Simulation summary

Task: estimate the HSE06 on r2SCAN geometries result for F-43m BP with [C_P] = 2.7×10²¹ cm⁻³ (6.25% of P sites) (periodic array of neutral dopants, at the undoped r2SCAN lattice, no spin-orbit coupling) (remark: this method missed its lab check).
Answer: Drude effective mass for an equal density of holes in the rigid bands of the undoped host 0.442 m_0 and bare plasma energy for the same number of holes in the rigid bands of the undoped host 2.89 eV

Task: estimate the r2SCAN result for α-Ga2O3 (R-3c) doped with Sn on 3.12% of the Ga sites (1.3×10²¹ cm⁻³) (periodic array of neutral dopants, at the undoped r2SCAN lattice, no spin-orbit coupling) (remark: the same calculation in HSE06 missed its lab check).
Answer: Drude effective mass of the dopant-free host with as many conduction electrons, modelled with rigid bands 0.438 m_0 and bare plasma energy for the same number of electrons in the rigid bands of the undoped host 2.02 eV

Task: estimate the r2SCAN result for a 3C-SiC crystal (F-43m) with 1.5×10²¹ selenium atoms per cubic centimeter incorporated on 3.12% of its carbon sites (periodic array of neutral dopants, at the undoped r2SCAN lattice, no spin-orbit coupling) (remark: the same calculation in HSE06 missed its lab check).
Answer: Drude effective mass of the dopant-free host with as many conduction electrons, modelled with rigid bands 0.413 m_0 and bare plasma energy for the same number of electrons in the rigid bands of the undoped host 3.18 eV

Task: estimate the r2SCAN result for BP (F-43m) at a substitutional Ge doping level of 6.7×10²⁰ cm⁻³ (P-site dopant fraction x = 1.56%) (periodic array of neutral dopants, at the undoped r2SCAN lattice, no spin-orbit coupling) (remark: the same calculation in HSE06 missed its lab check).
Answer: Drude effective mass for an equal density of holes in the rigid bands of the undoped host 0.394 m_0 and bare plasma energy for the same number of holes in the rigid bands of the undoped host 1.53 eV

Q: What does LAK on r2SCAN geometries give for F-43m AlP with [Be_Al] = 1.5×10²¹ cm⁻³ (6.25% of Al sites) (periodic array of neutral dopants, at the undoped r2SCAN lattice, no spin-orbit coupling) (remark: the same calculation in HSE06 missed its lab check)?
A: The Drude effective mass for an equal density of holes in the rigid bands of the undoped host is 0.692 m_0 and the bare plasma energy for the same number of holes in the rigid bands of the undoped host is 1.74 eV.

Q: What does TASK on r2SCAN geometries give for GaAlAs2 (P-4m2) with a substitutional Si concentration of 6.8×10²⁰/cm³ (6.25% of Ga lattice sites) (ordered alloy, periodic array of neutral dopants, at the undoped r2SCAN lattice, no spin-orbit coupling) (remark: the same calculation in HSE06 missed its lab check; the sampled k-points may miss some valleys)?
A: The electron optical mass in the jellium-doped pure host at equal carrier density is 0.337 m_0 and the unscreened plasma energy Ep of the undoped host with an equal conduction-electron density on a uniform positive background is 1.67 eV.

Task: estimate the TASK on r2SCAN geometries result for α-Ga2O3 (R-3c) doped with Ce on 3.12% of the Ga sites (1.3×10²¹ cm⁻³) (periodic array of neutral dopants, at the undoped r2SCAN lattice, no spin-orbit coupling) (remark: the same calculation in HSE06 missed its lab check; dopant states pin the Fermi level, so the carrier count is an estimate).
Answer: Drude effective mass of the dopant-free host with as many conduction electrons, modelled with rigid bands 0.326 m_0 and bare plasma energy for the same number of electrons in the rigid bands of the undoped host 0.812 eV

Q: What does TASK on r2SCAN geometries give for AlAs (F-43m) at a substitutional Se doping level of 3.4×10²⁰ cm⁻³ (As-site dopant fraction x = 1.56%) (periodic array of neutral dopants, at the undoped r2SCAN lattice, no spin-orbit coupling) (remark: the same calculation in HSE06 missed its lab check)?
A: The Drude effective mass of the dopant-free host with as many conduction electrons, modelled with rigid bands is 0.361 m_0 and the bare plasma energy for the same number of electrons in the rigid bands of the undoped host is 1.14 eV.

Task: estimate the r2SCAN result for anatase TiO2 (I41/amd) with a 0.781% Cl fraction on the O sublattice (4.6×10²⁰ cm⁻³) (periodic array of neutral dopants, at the undoped r2SCAN lattice, site symmetry m, no spin-orbit coupling) (remark: the same calculation in HSE06 missed its lab check; another form is close in energy, and other methods may prefer it).
Answer: Drude effective mass of the dopant-free host with as many conduction electrons, modelled with rigid bands 0.771 m_0 and bare plasma energy for the same number of electrons in the rigid bands of the undoped host 0.904 eV

Q: What does r2SCAN give for GaP (F-43m) at a substitutional S doping level of 7.7×10²⁰ cm⁻³ (P-site dopant fraction x = 3.12%) (periodic array of neutral dopants, at the undoped r2SCAN lattice, no spin-orbit coupling) (remark: the same calculation in HSE06 missed its lab check; the sampled k-points may miss some valleys)?
A: The electron optical mass in the jellium-doped pure host at equal carrier density is 0.419 m_0 and the unscreened plasma energy Ep of the undoped host with an equal conduction-electron density on a uniform positive background is 1.59 eV.

Q: What does LAK on r2SCAN geometries give for InAlP2 (P-4m2) containing 1.4×10²¹ Mg atoms/cm³ in place of 12.5% of the In atoms (ordered alloy, periodic array of neutral dopants, at the undoped r2SCAN lattice, no spin-orbit coupling) (remark: the same calculation in HSE06 missed its lab check)?
A: The Drude effective mass for an equal density of holes in the rigid bands of the undoped host is 0.733 m_0 and the bare plasma energy for the same number of holes in the rigid bands of the undoped host is 1.60 eV.

Q: What does HSE06 on r2SCAN geometries give for InAlP2 (P-4m2) containing 1.4×10²¹ Si atoms/cm³ in place of 12.5% of the In atoms (ordered alloy, periodic array of neutral dopants, at the undoped r2SCAN lattice, no spin-orbit coupling) (remark: this method missed its lab check; the sampled k-points may miss some valleys)?
A: The electron optical mass in the jellium-doped pure host at equal carrier density is 0.430 m_0 and the unscreened plasma energy Ep of the undoped host with an equal conduction-electron density on a uniform positive background is 2.09 eV.

Task: estimate the HSE06 on r2SCAN geometries result for F-43m BP with [Ge_B] = 2.7×10²¹ cm⁻³ (6.25% of B sites) (periodic array of neutral dopants, at the undoped r2SCAN lattice, no spin-orbit coupling) (remark: this method missed its lab check).
Answer: Drude effective mass of the dopant-free host with as many conduction electrons, modelled with rigid bands 0.433 m_0 and bare plasma energy for the same number of electrons in the rigid bands of the undoped host 2.92 eV

Q: What does TASK on r2SCAN+rVV10 geometries give for Nb-doped 2H-MoS2 (P63/mmc) with 3.12% of Mo sites substituted (5.8×10²⁰ cm⁻³) (bulk layered crystal, periodic array of neutral dopants, at the undoped r2SCAN+rVV10 lattice, no spin-orbit coupling) (remark: the same calculation in HSE06 missed its lab check)?
A: The Drude effective mass for an equal density of holes in the rigid bands of the undoped host is 0.811 m_0 and the bare plasma energy for the same number of holes in the rigid bands of the undoped host is 0.990 eV.

Task: estimate the TASK on r2SCAN geometries result for F-43m GaP with [Ge_P] = 1.5×10²¹ cm⁻³ (6.25% of P sites) (periodic array of neutral dopants, at the undoped r2SCAN lattice, no spin-orbit coupling) (remark: the same calculation in HSE06 missed its lab check).
Answer: Drude effective mass for an equal density of holes in the rigid bands of the undoped host 0.461 m_0 and bare plasma energy for the same number of holes in the rigid bands of the undoped host 2.15 eV

Task: estimate the TASK on r2SCAN+rVV10 geometries result for Br-doped 2H-WSe2 (P63/mmc) with 2.08% of Se sites substituted (6.7×10²⁰ cm⁻³) (bulk layered crystal, periodic array of neutral dopants, at the undoped r2SCAN+rVV10 lattice, no spin-orbit coupling) (remark: the same calculation in HSE06 missed its lab check).
Answer: Drude effective mass of the dopant-free host with as many conduction electrons, modelled with rigid bands 0.569 m_0 and bare plasma energy for the same number of electrons in the rigid bands of the undoped host 1.28 eV

Q: What does r2SCAN give for cubic BN (F-43m) with Sn on 1.56% of the B sites (1.3×10²¹ cm⁻³) (periodic array of neutral dopants, at the undoped r2SCAN lattice, no spin-orbit coupling) (remark: the same calculation in HSE06 missed its lab check)?
A: The Drude effective mass of the dopant-free host with as many conduction electrons, modelled with rigid bands is 0.417 m_0 and the bare plasma energy for the same number of electrons in the rigid bands of the undoped host is 2.10 eV.

Q: What does HSE06 on r2SCAN geometries give for BAs (F-43m) at a substitutional Se doping level of 5.7×10²⁰ cm⁻³ (As-site dopant fraction x = 1.56%) (periodic array of neutral dopants, at the undoped r2SCAN lattice, no spin-orbit coupling) (remark: this method missed its lab check)?
A: The Drude effective mass of the dopant-free host with as many conduction electrons, modelled with rigid bands is 0.325 m_0 and the bare plasma energy for the same number of electrons in the rigid bands of the undoped host is 1.56 eV.

Q: What does r2SCAN give for InAlP2 (P-4m2) with Si on 3.12% of the Al sites (3.4×10²⁰ cm⁻³) (ordered alloy, periodic array of neutral dopants, at the undoped r2SCAN lattice, no spin-orbit coupling) (remark: the same calculation in HSE06 missed its lab check)?
A: The Drude effective mass of the dopant-free host with as many conduction electrons, modelled with rigid bands is 0.428 m_0 and the bare plasma energy for the same number of electrons in the rigid bands of the undoped host is 1.05 eV.

Q: What does HSE06 on r2SCAN geometries give for BAs (F-43m) at a substitutional Te doping level of 5.7×10²⁰ cm⁻³ (As-site dopant fraction x = 1.56%) (periodic array of neutral dopants, at the undoped r2SCAN lattice, no spin-orbit coupling) (remark: this method missed its lab check)?
A: The Drude effective mass of the dopant-free host with as many conduction electrons, modelled with rigid bands is 0.325 m_0 and the bare plasma energy for the same number of electrons in the rigid bands of the undoped host is 1.56 eV.

Q: What does HSE06 on r2SCAN geometries give for S-doped InAlP2 (P4̅m2), 3.12% S_P, 6.8×10²⁰ cm⁻³ (ordered alloy, periodic array of neutral dopants, at the undoped r2SCAN lattice, no spin-orbit coupling) (remark: this method missed its lab check; the sampled k-points may miss some valleys)?
A: The electron optical mass in the jellium-doped pure host at equal carrier density is 0.415 m_0 and the unscreened plasma energy Ep of the undoped host with an equal conduction-electron density on a uniform positive background is 1.50 eV.